Computed values

barium tantalum oxide BaTaO₃ [Pm3̄m], (001) biaxial strain, ε = -2% by r2SCAN -> density of electronic states g(E) within roughly 0.2 eV on either side of the Fermi level 0.221 states/eV per atom
gallium aluminum nitride Ga₂AlN₃ [Immm] by r2SCAN -> directional harmonic mean hole mass ⟨1/mh*⟩⁻¹ 0.586 m₀
barium lutetium silver oxide Ba₂LuAg₃O₆ [P4/mmm] by PW91 (remark: doubtful: it includes the strain energy of another functional's geometry) -> E_form -1.7 eV atom⁻¹
intermetallic Fe₂PtPd [Pmmm] by PBE -> magnetic moment per atom 1.6 μ_B/atom
Ta₄CN [P312], (112̄0) biaxial strain, ε = +1.6% by PW91 -> density of electronic states g(E) within roughly 0.4 eV on either side of the Fermi level 0.324 states/eV per atom
aluminum indium gallium oxide AlInGa₂O₆ [R3], keeping the ScInGa₂O₆ lattice by PBE -> electron band mass 0.21 m₀
magnesium cadmium sulfide MgCdS₂ [R3m], (0001) biaxial strain, ε = -2% by PBE -> directional harmonic mean hole mass ⟨1/mh*⟩⁻¹ 0.482 m₀, energy relative to the unstrained structure 6.348 meV atom⁻¹, mean in-plane normal stress in the tension-positive convention -2.043 GPa
GaB₄N₅ [R3m] by r²SCAN+rVV10 -> directional harmonic mean hole mass ⟨1/mh*⟩⁻¹ 0.880 m₀
In₂PAs [Ima2] by LAK (remark: doubtful: it includes the strain energy of another functional's geometry) -> E_form -0.4 eV atom⁻¹
intermetallic NbMnCoAl [F4̄3m] by r2SCAN -> lowest ω_opt(Γ) (< 0 if imaginary) 235.0 cm⁻¹
PtPdSi2 [Pmc21], +4.5% shear strain between [010] and [100] by PBE -> density of electronic states g(E) within roughly 0.2 eV on either side of the Fermi level 0.265 states/eV per atom, energy relative to the unstrained structure 7.248 meV atom⁻¹, τ_shear 3.433 GPa
rhenium molybdenum oxide ReMoO₆ [P2₁/m], +6.75% shear deformation between [001] and [010] by PBE -> calculated electronic band gap 0.0 eV